Simulation summary

amorphous In-Ga oxide (In:Ga = 1:1), In atom (bonded to 5 O at 2.08 to 2.20 Å), defect-free, quenched sample 6 | r2SCAN with semicore states (remark: such values missed their lab check, which had only other elements; a learned potential made the glass) | quadrupole coupling C_Q of ¹¹⁵In -134 MHz
amorphous indium zinc oxide with an atomic In:Zn ratio of 2:1, In atom (bonded to 6 O; 3.50 Å from the defect) at an O vacancy holding two H (charge +2; as one H on metal and a hydroxyl; the missing O was bonded to 1 In and 2 Zn; nearest metals Zn at 1.7 Å, In at 2.1 Å, Zn at 2.5 Å, In at 3.4 Å and In at 3.5 Å) | LAK on r2SCAN geometries (remark: such values missed their lab check, which had only other elements; a learned potential made the glass) | quadrupole coupling C_Q of ¹¹⁵In -135 MHz
amorphous In-Ga-Zn oxide (In:Ga:Zn = 1:2:1), In atom (bonded to 5 O at 2.15 to 2.22 Å), defect-free, quenched sample 7 | LAK on r2SCAN geometries (remark: such values missed their lab check, which had only other elements; a learned potential made the glass) | quadrupole coupling C_Q of ¹¹⁵In -158 MHz
am-In2O3, In atom (bonded to 6 O; 3.92 Å from the defect) at interstitial H (charge -1; as a hydroxyl; nearest metals In at 2.6 Å, In at 2.7 Å, In at 2.7 Å, In at 2.7 Å and In at 2.9 Å) | DFT-r2SCAN (remark: such values missed their lab check, which had only other elements; a learned potential made the glass; it may ionize in a larger cell; metals trap two of the electrons, and in HSE06 such forms are almost never as stable as charge +1; the sign means little, as η is near 1) | quadrupole coupling C_Q of ¹¹⁵In 157 MHz | field-gradient asymmetry η 0.98
a-In–Ga–Zn–O with cation ratio In:Ga:Zn = 3:2:1, In atom (bonded to 4 O; to 5 O without the defect; 2.33 Å from the defect) at an O vacancy holding two H (charge +2; as one H on metal and a hydroxyl; the missing O was bonded to 1 In, 1 Ga and 1 Zn; nearest metals Zn at 1.9 Å, Ga at 1.9 Å, In at 2.3 Å, Ga at 3.3 Å and In at 3.7 Å) | DFT-r2SCAN (remark: such values missed their lab check, which had only other elements; a learned potential made the glass) | quadrupole coupling C_Q of ¹¹⁵In -210 MHz | field-gradient asymmetry η 0.51
a-In–Ga–Zn–O with cation ratio In:Ga:Zn = 4:1:1, In atom (bonded to 6 O at 2.10 to 2.37 Å), defect-free, quenched sample 6 | r2SCAN with semicore states (remark: such values missed their lab check, which had only other elements; a learned potential made the glass) | quadrupole coupling C_Q of ¹¹⁵In 244 MHz
amorphous indium gallium oxide with an atomic In:Ga ratio of 3:1, In atom (bonded to 5 O at 2.05 to 2.22 Å), defect-free, quenched sample 8 | LAK on r2SCAN geometries (remark: such values missed their lab check, which had only other elements; a learned potential made the glass) | quadrupole coupling C_Q of ¹¹⁵In -198 MHz
a-In–Ga–Zn–O with cation ratio In:Ga:Zn = 2:1:2, In atom (bonded to 4 O; 3.36 Å from the defect) at interstitial H (charge -1; as a hydroxyl; nearest metals Zn at 2.5 Å, In at 2.8 Å, In at 3.0 Å, In at 3.1 Å and Zn at 3.2 Å) | HSE06 on r2SCAN geometries (remark: such values missed their lab check, which had only other elements; a learned potential made the glass; metals trap two of the electrons, and in HSE06 such forms are almost never as stable as charge +1) | quadrupole coupling C_Q of ¹¹⁵In 240 MHz
amorphous In-Zn oxide (In:Zn = 5:1), In atom (neighbours O at 2.03, 2.06, 2.12, 2.23 and 2.40 Å; nearest metal In at 3.27 Å; 2.74 Å from the defect) at interstitial H (charge +1; as a hydroxyl; nearest metals In at 2.5 Å, In at 2.6 Å, In at 2.7 Å, In at 2.8 Å and In at 3.2 Å) | LAK on r2SCAN geometries (remark: such values missed their lab check, which had only other elements; a learned potential made the glass) | quadrupole coupling C_Q of ¹¹⁵In -323 MHz | field-gradient asymmetry η 0.48
amorphous indium gallium oxide with an atomic In:Ga ratio of 1:2, In atom (bonded to 5 O; 3.91 Å from the defect) at an O vacancy holding one H (charge +1; as H on metal; the missing O was bonded to 1 In and 2 Ga; nearest metals Ga at 1.7 Å, In at 2.0 Å, Ga at 2.6 Å, Ga at 3.3 Å and In at 3.4 Å) | HSE06 on r2SCAN geometries (remark: such values missed their lab check, which had only other elements; a learned potential made the glass) | quadrupole coupling C_Q of ¹¹⁵In -118 MHz
a-In–Ga–Zn–O with cation ratio In:Ga:Zn = 2:3:1, In atom (bonded to 4 O; to 5 O without the defect; 2.36 Å from the defect) at an O vacancy (charge 0; the missing O was bonded to 2 In, 1 Ga and 1 Zn; nearest metals Zn at 1.6 Å, Ga at 1.7 Å, In at 2.4 Å, In at 2.6 Å and In at 3.5 Å) | LAK on r2SCAN geometries (remark: such values missed their lab check, which had only other elements; a learned potential made the glass) | quadrupole coupling C_Q of ¹¹⁵In -297 MHz
amorphous indium gallium oxide with an atomic In:Ga ratio of 2:1, In atom (bonded to 6 O at 2.10 to 2.27 Å), defect-free, quenched sample 5 | r2SCAN with semicore states (remark: such values missed their lab check, which had only other elements; a learned potential made the glass) | quadrupole coupling C_Q of ¹¹⁵In 252 MHz
amorphous In-Ga-Zn oxide (In:Ga:Zn = 2:1:3), In atom (bonded to 6 O; 3.25 Å from the defect) at interstitial H (charge -1; as H on metal; nearest metals Zn at 1.7 Å, Zn at 1.7 Å, Zn at 2.5 Å, Zn at 2.7 Å and In at 3.0 Å) | DFT-r2SCAN (remark: such values missed their lab check, which had only other elements; a learned potential made the glass; usually not the lowest form at this charge; includes a lasting rearrangement of the glass) | quadrupole coupling C_Q of ¹¹⁵In 106 MHz | field-gradient asymmetry η 0.69
amorphous indium zinc oxide with an atomic In:Zn ratio of 1:2, In atom (bonded to 6 O; 3.06 Å from the defect) at interstitial H (charge -1; as a hydroxyl; nearest metals Zn at 2.4 Å, Zn at 2.5 Å, In at 2.9 Å, Zn at 3.0 Å and In at 3.1 Å) | HSE06 on r2SCAN geometries (remark: such values missed their lab check, which had only other elements; a learned potential made the glass; it may ionize in a larger cell; metals trap two of the electrons, and in HSE06 such forms are almost never as stable as charge +1; includes a lasting rearrangement of the glass) | quadrupole coupling C_Q of ¹¹⁵In 151 MHz
a-InGaZnO4 (low density, 5.53 g/cc), In atom (bonded to 4 O; to 5 O without the defect; 2.51 Å from the defect) at an O vacancy with one H 2.5 Å away (charge -1; as H on metal; the missing O was bonded to 4 In; the metals nearest to the vacant site are In at 1.9 Å, In at 2.0 Å, In at 2.5 Å, In at 2.7 Å and Ga at 3.6 Å) | HSE06 on r2SCAN geometries (remark: such values missed their lab check, which had only other elements; a learned potential made the glass; metals trap two of the electrons, and in HSE06 such forms are almost never as stable as charge +1; includes a lasting rearrangement of the glass) | quadrupole coupling C_Q of ¹¹⁵In 289 MHz
a-In–Ga–Zn–O with cation ratio In:Ga:Zn = 1:1:2, In atom (bonded to 5 O at 2.04 to 2.25 Å), defect-free, quenched sample 8 | LAK on r2SCAN geometries (remark: such values missed their lab check, which had only other elements; a learned potential made the glass) | quadrupole coupling C_Q of ¹¹⁵In 143 MHz